With rigid-ion Morse (force field), we obtain for GeSi₃O₈ (space group C2) ((001) biaxial strain, ε = -2.25%) a total energy per atom referenced to zero strain of 2.153 meV per atom and a direction-averaged in-plane stress σip (positive for tension) of -1.170 GPa.

With DFT-PBEsol, we obtain for Pb₂HfTiO₆ (space group P4mm) (+1% axial strain in the [001] direction) a total energy per atom referenced to zero strain of 0.299 meV per atom and a stress along the uniaxial loading direction (positive for tension) of 0.921 GPa.

With PET-OMat-S (machine-learned potential), we obtain for SnPbSi₄Ge₆ (space group Pm) ((010) plane strained biaxially by -4.5%, remaining dimensions unchanged) a total energy per atom referenced to zero strain of 50.00 meV per atom and a direction-averaged in-plane stress σip (positive for tension) of -7.809 GPa.

With PET-MAD-S 1.6 (machine-learned potential), we obtain for PtPdSi (space group F-43m) (+3% uniaxial strain along [001]) a total energy per atom referenced to zero strain of 4.084 meV per atom and a stress along the uniaxial loading direction (positive for tension) of 2.478 GPa.

With PET-OMat-S (machine-learned potential), we obtain for RhPt (space group R3̄m) (+2.25% shear deformation between [0001] and [112̄0]) a total energy per atom referenced to zero strain of 2.244 meV per atom and a shear stress σs of 2.157 GPa.

Calculations on In₄Ga₂As₃Sb₃ (space group C2) (+2.4% axial strain in the [001] direction) with PET-OMAD-S+D3(BJ) (machine-learned potential) yield a total energy per atom referenced to zero strain of 2.098 meV per atom and a stress along the uniaxial loading direction (positive for tension) of 1.036 GPa.

With MACE-MPA-0 (machine-learned potential), we obtain for Hf5GaSn3 (space group P63/mcm) (-1.5% uniaxial strain along [1-100]) a total energy per atom referenced to zero strain of 3.012 meV per atom and a stress along the uniaxial loading direction (positive for tension) of -3.122 GPa.

With SevenNet-0 (machine-learned potential), we obtain for MnFe₂Co (space group C2/m) (-2.4% axial strain in the [100] direction) (remark: doubtful: it relaxed to a cell whose proportions differ from the given one's by over 8%) a total energy per atom referenced to zero strain of 5.515 meV per atom and a stress along the uniaxial loading direction (positive for tension) of -5.965 GPa.

Calculations on TiSiO₄ (titanium orthosilicate) (space group C2) ((010) biaxial strain, ε = +1%) with MACE-MPA-0 (machine-learned potential) yield a total energy per atom referenced to zero strain of 1.030 meV per atom and a direction-averaged in-plane stress σip (positive for tension) of 1.042 GPa.

Calculations on CoFe₃ (space group P4/mmm) ((001) biaxial strain, ε = -1.5%) with MACE-MPA-0 (machine-learned potential) yield a total energy per atom referenced to zero strain of 4.976 meV per atom and a direction-averaged in-plane stress σip (positive for tension) of -4.417 GPa.

Calculations on CsYCdSe3 (space group Cmcm) (-1% biaxial strain in the (010) plane) with AM05 yield a total energy per atom referenced to zero strain of 1.446 meV per atom and a direction-averaged in-plane stress σip (positive for tension) of -0.749 GPa.

Calculations on Sn₂GeC (space group P4̄m2) ((001) biaxial strain, ε = +1%) with DFT (r2SCAN) yield a total energy per atom referenced to zero strain of 1.723 meV per atom and a direction-averaged in-plane stress σip (positive for tension) of 1.350 GPa.

Calculations on SiO₂ (silicon dioxide) (space group I4/mmm) ((001) biaxial strain, ε = +1%) with non-SCC DFTB (tight binding) yield a total energy per atom referenced to zero strain of 1.862 meV per atom and a direction-averaged in-plane stress σip (positive for tension) of 1.796 GPa.

Calculations on Al₆Se₇ (space group P2₁/m) ((100) plane strained biaxially by +2%, remaining dimensions unchanged) with DFT-PBE yield a total energy per atom referenced to zero strain of 5.321 meV per atom and a direction-averaged in-plane stress σip (positive for tension) of 1.967 GPa.

With PET-OMat-S+D3(BJ) (machine-learned potential), we obtain for PbZrO₃ (PZO) (space group Pnma) (+3% axial strain in the [010] direction) a total energy per atom referenced to zero strain of 6.164 meV per atom and a stress along the uniaxial loading direction (positive for tension) of 4.647 GPa.

Calculations on ZrBr4 (space group P2/c) (-1.5% biaxial strain in the (001) plane) with rev-vdW-DF2 yield a total energy per atom referenced to zero strain of 1.283 meV per atom and a direction-averaged in-plane stress σip (positive for tension) of -0.381 GPa.

Calculations on InScO₃ (space group P6₃/mmc) ((0001) plane strained biaxially by +1.5%, remaining dimensions unchanged) with MACE-MPA-0 (machine-learned potential) yield a total energy per atom referenced to zero strain of 6.610 meV per atom and a direction-averaged in-plane stress σip (positive for tension) of 5.162 GPa.

With PET-OMat-S (machine-learned potential), we obtain for InScZnO₄ (space group R3m) ((112̄0) biaxial strain, ε = +0.8%) a total energy per atom referenced to zero strain of 1.026 meV per atom and a direction-averaged in-plane stress σip (positive for tension) of 1.592 GPa.

Calculations on OsGe (space group P213) (+0.8% biaxial strain in the (111) plane) with DFT-PBEsol yield a total energy per atom referenced to zero strain of 2.427 meV per atom and a direction-averaged in-plane stress σip (positive for tension) of 3.305 GPa.

With SCAN, we obtain for willemite-II silicon nitride ((111) biaxial strain, ε = -0.5%) a total energy per atom referenced to zero strain of 1.142 meV per atom and a direction-averaged in-plane stress σip (positive for tension) of -3.356 GPa.

With DFT-PBEsol, we obtain for TaWMoN3 (space group R3) (+4.5% biaxial strain in the (0001) plane) a total energy per atom referenced to zero strain of 82.22 meV per atom and a direction-averaged in-plane stress σip (positive for tension) of 26.78 GPa.

Calculations on Fe₆Ga₂C (space group P4/mmm) ((100) biaxial strain, ε = -3.6%) with DFT-PBEsol (remark: doubtful) yield a total energy per atom referenced to zero strain of 40.42 meV per atom.

With DFT-PBE, we obtain for LaYAl₂O₆ (space group Imm2) ((001) biaxial strain, ε = +1%) a total energy per atom referenced to zero strain of 2.213 meV per atom and a direction-averaged in-plane stress σip (positive for tension) of 3.506 GPa.

Calculations on NbP (niobium phosphide) (space group I4₁md) ((001) biaxial strain, ε = +0.5%) with DFT (r2SCAN) yield a total energy per atom referenced to zero strain of 1.017 meV per atom and a direction-averaged in-plane stress σip (positive for tension) of 1.982 GPa.